Computed values

Task: estimate the DFT (PBEsol) result for MgAlTi6N8 (Fm-3m) (wavelength: 633, thickness: 10).
Answer: redness a* less yellowness b* 26

Task: estimate the r2SCAN meta-GGA result for YSiS (No. 157).
Answer: redness a* less yellowness b* 4.0

Task: estimate the r2SCAN meta-GGA result for Al<sub>11</sub>Cu<sub>5</sub>Li<sub>16</sub> (No. 216).
Answer: redness a* less yellowness b* 32

Q: What does r2SCAN meta-GGA give for LaTeS (No. 129)?
A: The redness a* less yellowness b* is -20.

Q: What does r2SCAN meta-GGA give for In<sub>9</sub>O<sub>8</sub> (No. 225)?
A: The redness a* less yellowness b* is 17.

Task: estimate the r2SCAN meta-GGA result for auricupride (AuCu<sub>3</sub>).
Answer: redness a* less yellowness b* -10

Q: What does r2SCAN+rVV10 give for Ho<sub>3</sub>AsSeS (No. 186)?
A: The redness a* less yellowness b* is 3.0.

Q: What does r2SCAN meta-GGA give for Ti<sub>8</sub>C<sub>3</sub>N<sub>5</sub> (No. 166)?
A: The redness a* less yellowness b* is 10.